Simulation summary

formula; space group; case; functional; computed HOMO-LUMO gap [eV]
Ba2 Ca1 Sn1 Te4; P2/m; neutral vacancy on the Te sublattice (next to 3 Ba, 2 Ca and 1 Sn), 32-atom cell; DD-r²SCANH; 1.134